Sb<sub>2</sub>Te<sub>3</sub> in R-3m | HSE06+D3 | theoretical minimum direct band gap 0.20 eV | bandgap calculated with spin–orbit coupling (SOC) 0.16 eV | crystallographic density D<sub>x</sub> 6.84 g cm⁻³ | ΔE vs. competing phases -34 meV atom⁻¹; vs experiment: band gap 0.3 eV (300 K), density 6.5 g/cm³ (rhombohedral)